Computed values

At the r²SCAN+U level, Ni2HfO5 (space group R32) shows a magnetic moment per atom of 0.0 μ_B/atom.
At the r²SCAN level, Cr2Ge (space group P-3m1) shows a magnetic moment per atom of 0.0 μ_B/atom.
According to r²SCAN, TaV2In (space group P63/mmc) has a magnetic moment per atom of 0.0 μ_B/atom.
At the r²SCAN level, the (111) surface of Ca3TbAlTi3O12 (space group Pc) shows a surface energy γ of 1.4 J/m^2.